Computed values

SSeSi4 [P-1] / BEEF-vdW / theoretical electronic band gap 0.29 eV
Co3Si [Cmcm] / HSE06 / theoretical electronic band gap 0.00 eV; vs experiment: Co3Si (phase not stated): band gap 0 eV (metallic, no gap)
Ga10La2Ni [I4/mmm] / vdW-DF3-opt1 / theoretical electronic band gap 0.00 eV
trigonal lithium hexafluorozirconate (10-11) surface, 12.6 Å thick film / HISS / theoretical electronic band gap 9.81 eV